DFT results

Q: What does r2SCAN+rVV10 give for the etch step (*O)SiF2(CH3) + HCl(g) → *OH + SiClF2(CH3)(g) (HCl breaking the last Si-O back bond) on OH-terminated SiO2(101) (α-cristobalite, single silanols, 4.9 OH nm⁻²) (lateral cell size: 1.63 nm²)?
A: The r(O–H) (newly formed bond, product) is 0.97 Å.